| Formula | Symmetry | Case | Method | Remark | Result |
|---|---|---|---|---|---|
| zincblende GeSi | - | Mn substitutional on Si (Mn$_{\mathrm{Si}}$) | DFT-HSE06 | a charge may not be stable; this method missed its lab check | lowest thermodynamically stable charge state -2 e |
| vacant O site with 2 hydrogen atoms introduced, located close to where amorphous Al$_2$O$_3$ meets the (001) face of bixbyite In$_2$O$_3$ | - | depth into In$_2$O$_3$ (bixbyite) from interface 1: 4.7 Å | DFT-HSE06 | one site in one model; shallow levels aren't counted; the passivant doesn't stay bonded at the defect | stable charge state with the Fermi level at the valence band maximum of bixbyite In$_2$O$_3$ 4 e; equilibrium charge state (E$_F$ at the CBM of bixbyite-type In$_2$O$_3$) 2 e |
| monoclinic HfO$_2$ | P2$_1$/c | Ca–C defect pair (Ca$_{\mathrm{Hf}}$–C$_{\mathrm{O}}$), charge +2, at a 3-fold site of O, C1 symmetry, local vibrational mode: the 2nd highest of 2, mainly a stretch of O-C | RPBE at r²SCAN's lattice | its lab check passed, but had no case like this | harmonic vibrational frequency 1111 cm⁻¹ |
| the Mo vacancy on Al/Mo-terminated A15 Mo3Al(100) | - | ideal cut, lowest-energy termination | PBEsol + transition-state theory with r²SCAN vibrations | the same calculation in r2SCAN missed its lab check on pure metals' adatoms; a lower path may exist; this ideal face wouldn't be stable in equilibrium | defect diffusion coefficient at 300 °C along the faster of two perpendicular surface axes (log10 of the value in cm²/s) -14.1; log₁₀ of the surface diffusion parameter δD_s (cm³/s) for mass transport on a stoichiometric crystal at 100 °C, along the higher-diffusivity of two orthogonal in-plane axes -43.5; log₁₀ of the surface diffusion parameter δD_s (cm³/s) for mass transport on a stoichiometric crystal at 300 °C, along the higher-diffusivity of two orthogonal in-plane axes -31.4; log₁₀ of the surface diffusion parameter δD_s (cm³/s) for mass transport on a stoichiometric crystal at 400 °C, along the higher-diffusivity of two orthogonal in-plane axes -28.0 |
| monocation [In(C$_5$H$_7$O$_2$)(OH)(H$_2$O)$_3$]⁺ in water solution | - | octahedral, singlet, ligand bound by 2 carbonyl O; ligand, in any protonation state: acetylacetonate | B3LYP-D4/C-PCM with no outer waters | - | largest harmonic vibrational wave number ν̃ 3811 cm⁻¹ |
| amorphous InGaZnO$_4$ (a-InGaZnO$_4$) | - | In atom (bonded to 5 O; 3.04 Å from the defect) at interstitial H (charge -1; as a hydroxyl; nearest metals Ga at 2.3 Å, In at 2.4 Å, Ga at 2.4 Å, Ga at 2.6 Å and In at 3.0 Å) | HSE06 on r²SCAN geometries | such values missed their lab check, which had only other elements; a learned potential made the glass; metals trap two of the electrons, and in HSE06 such forms are almost never as stable as charge +1; includes a lasting rearrangement of the glass | indium-115 quadrupolar coupling C_Q -184 MHz |
| Ta at the Σ19 (116)[1-10] STGB in bcc Mo | - | X_Mo substitutional at the GB, distance to GB plane 2.6 Å, one X atom per 0.61 nm² | DFT-r2SCAN | this method missed its lab check | impurity segregation energy with respect to the substitutional position in bulk Mo (negative = attractive) 0.13 eV |
| amorphous In-Ga-Zn-O (In:Ga:Zn = 5:1:6) | - | O atom (neighbours Zn at 1.92 Å (which has 4 O), In at 2.15 Å (5 O), In at 2.25 Å (6 O), In at 2.33 Å (6 O)), quenched structure 4, no defects | LAK ΔSCF on r²SCAN geometries | not checked against measurements; a learned potential made the glass | ΔBE(O 1s) relative to the O mean in the defect-free film 0.13 eV |
| Zn/Ta co-substituted AlN in the layered hexagonal phase, kept flat, with cation-site fractions of 4.17% and 2.08%, respectively | - | no applied stress, one SQS realization with cell contents Al$_{45}$Zn$_2$TaN$_{48}$ | DFT-r2SCAN | not checked against measurements | total energy relative to the wurtzite structure 218.6 meV per formula unit |
| the third transition state in the aqueous cleavage of the Si-N bond of Si(NH2)(OH)2-N(SiH3)2 (a cluster model of silicon nitride) by OH⁻ | - | 3 further explicit waters, etchant at 1 mol/L, associative path; at this point: H transfer | B3LYP-D4/C-PCM | - | length of the Si–N bond to the leaving group 1.780 angstrom; imaginary-mode frequency ν$_i$ (magnitude) 835 cm⁻¹ |
| SiI2CH3 adsorbed on Si-terminated ZrSi2(021) (axes c < a < b) | - | - | RPBE//rev-vdW-DF2 | the same calculation in rev-vdW-DF2 missed its lab check | formation energy referenced to gas-phase CH$_4$, SiH$_4$, HI and H$_2$ -1.21 eV |
| gas-phase elimination of the NH$_2$⁻ anion from InH$_2$(NH$_2$)⁻ to leave InH$_2$ | - | - | ωB97M-V//ωB97X-D3(BJ) | not checked against measurements | dissociation energy (T = 0 K) 2.92 eV |
| bare Mo(110) versus amorphous Si3N4 with 4.3 F and 4.3 NH per nm² | - | initial uptake of MoF6 with no inhibitor, precursor partial pressure 10 Pa | transition-state theory on rev-vdW-DF2//r²SCAN+rVV10 (no better than guessing on published processes) | this method missed its lab check on sticking probabilities; first steps on ideal surfaces, not a film's selectivity; one patch of a glass that a learned potential made; the limits are for a further step that takes 1 s or no time; the slab has a lower form; this approach missed its lab check on selectivity; uptake on Mo(110) may be too high | lower limit of log10 of the uptake rate on Mo(110) over that on fluorinated Si3N4 (250 °C) 0.0; lower limit of log10 of the uptake rate on Mo(110) over that on fluorinated Si3N4 (400 °C) 0.0; lower limit of log10 of the uptake rate on Mo(110) over that on fluorinated Si3N4 (550 °C) 0.0; upper limit of log10 of the uptake rate on Mo(110) over that on fluorinated Si3N4 (250 °C) 8.5; upper limit of log10 of the uptake rate on Mo(110) over that on fluorinated Si3N4 (400 °C) 8.8; upper limit of log10 of the uptake rate on Mo(110) over that on fluorinated Si3N4 (550 °C) 7.9 |
| α-cristobalite SiO$_2$(101) surface with 4.9 single silanol groups per nm² | - | band of the antisymmetric Hf-Cl stretch of Cl bonded to Hf (mixed with the torsion of OH bonded to Si; one mode per cell) at the reacting site before the step O-HfCl3* + N2H4 → O-HfCl2(NHNH2)* + HCl (earlier: HfCl4 binds at O-H and loses Cl as HCl), simulation cell of 1.6 nm² | DFT-PBEsol | such values missed their lab check in r2SCAN+rVV10; less sure, as it couples to atoms that were held | harmonic frequency 343 cm⁻¹ |
| isolated neutral Ru–Au atom pair | - | spin-polarized (unrestricted), lowest state found | scalar-relativistic r²SCAN | - | twice the total spin projection (2S_z) at 0.4 Å 5; twice the total spin projection (2S_z) at 0.5 Å 1; twice the total spin projection (2S_z) at 0.6 Å 1; twice the total spin projection (2S_z) at 0.7 Å 3; twice the total spin projection (2S_z) at 0.8 Å 3; twice the total spin projection (2S_z) at 0.9 Å 3 |
| body-centered cubic Li | - | - | PBEsol + Boltzmann transport with electron-phonon scattering | - | resistivity due to electron-phonon scattering at 295 K 11.0 uOhm cm; λ$_{mfp}$ at 295 K, from ρλ/ρ$_e$-ph 8.57 nm |